Simulation summary

r²SCAN run on La9Al3O2 (space group P-3m1), F substituting for O, 1 in 4 finished: DOS within ~0.4 eV of EF = 0.889 states/eV per atom